Computed values

crystal & symmetry & system & theory & remark & log₁₀ solubility of P (P/host atomic ratio) at 100 °C & log₁₀ solubility of P (P/host atomic ratio) at 400 °C & log₁₀ solubility of P (P/host atomic ratio) at 800 °C \\
\hline
NiAl & Pm-3m & interstitial P, under 1 bar of P2, if no compound forms & r2SCAN & not checked against measurements & -49.4 & -29.1 & -19.6 \\
Al3Sc & Pm-3m & P_{i} defect, under 1 bar each of PH3 and H2, if no compound forms & RPBE on rescaled r2SCAN geometries & not checked against measurements & -24.6 & -13.1 & -7.7 \\